Calculated properties

tiemannite (HgSe), (110) plane strained biaxially by +1% / GGA-PBEsol / energy relative to the unstrained cell 1.297 meV/atom / mean in-plane stress, positive in tension 0.736 GPa
HfGeO4 (I41/a), (001) plane strained biaxially by +2.4% / AM05 / energy relative to the unstrained cell 17.31 meV/atom / mean in-plane stress, positive in tension 10.81 GPa